| Compound | Space group | Case | Theory | Remark | Result |
|---|---|---|---|---|---|
| CaAgAsO$_{4}$ | #63 | - | HSE06 hybrid DFT | - | calculated maximum gap around the Fermi energy 3.161 eV; calculated highest occupied to lowest unoccupied eigenvalue gap 3.161 eV |
| TaPt$_{2}$ | #139 | (001) slab, 4.2 Å thick film | HSEsol | doubtful | work function Φ 5.51 eV |
| Y$_{2}$IrIn | #123 | indium-site mercury, 1-in-8 replacement | PET-MAD-S 1.6 (machine-learned potential) | - | substitution energy 0.10 eV |
| CoPtNi3Al3 | Pm | neutral Al-on-Ni antisite (site 2 of 3), 24-atom cell | AM05 | - | density of electronic states g(E) within roughly 0.4 eV on either side of the Fermi level 0.547 states/eV per atom |
| La$_{2}$Cu$_{2}$GeSn | #187 | (11$\bar{2}$0) slab, 8.8 Å thick film | DFT (PBEsol) | doubtful | density of electronic states g(E) within roughly 0.2 eV on either side of the Fermi level 0.512 states/eV per atom |
| In$_{2}$NbVO$_{8}$ | #82 | - | HSE06 hybrid DFT | - | orientationally averaged effective hole mass (harmonic average) 1.832 m_0 |
| Ti2VSi2Ge | Cmmm | (010) surface, 6.4 Å film | r2SCAN+rVV10 | doubtful | calculated energy gap 0.00 eV |
| PtV$_{2}$Se$_{6}$ | #12 | - | TM | - | density of electronic states g(E) within roughly 0.4 eV on either side of the Fermi level 0.465 states/eV per atom; spin polarization near the Fermi level 43.22 %; highest spin moment of any atom 1.203 μB |
| La$_{4}$Al$_{2}$O | #139 | - | HSE06 hybrid DFT | - | calculated energy gap 0.00 eV |
| Zn2CdO3 | Cmc21 | (110) surface, 10.1 Å film | LDA+U | - | valence band maximum below the vacuum level 6.29 eV |
| Mg$_{2}$TaAlB$_{8}$ | #191 | neutral aluminum on the tantalum site, 48-atom simulation cell, with respect to the elemental phases | revTPSS | doubtful: it includes the strain energy of another functional's geometry | defect formation enthalpy ΔH$_{f}$ 2.32 eV |
| Hf$_{2}$Pd$_{2}$Cu$_{2}$InGa | #115 | neutral vacancy on the gallium sublattice, supercell size: 32 atoms | HSE06 hybrid DFT | - | density of electronic states g(E) within roughly 0.4 eV on either side of the Fermi level 0.312 states/eV per atom |
| KScSe$_{2}$ | - | (11$\bar{2}$0)-oriented film, slab thickness of about 14 Å, indexed in the ordered cell, K atoms nearest the surface replaced with Cs | DFT-LDA | - | EA 2.34 eV |
| Mg$_{2}$Pt$_{3}$Si | #166 | neutral platinum on the magnesium site, supercell size: 24 atoms | rSCAN | - | density of electronic states g(E) within roughly 0.4 eV on either side of the Fermi level 0.265 states/eV per atom |
| Cu2ZnSnS4 | I-4 | Cr substituting for Zn, 1 in 4 | r2SCAN+rVV10 | - | net spin magnetic moment per cell 4 μB; highest spin moment of any atom 3.507 μB |
| CsMgBr3 | P63/mmc | (10-10) surface, 19.6 Å film | HSE06 hybrid DFT | - | calculated minimum direct band gap 5.340 eV |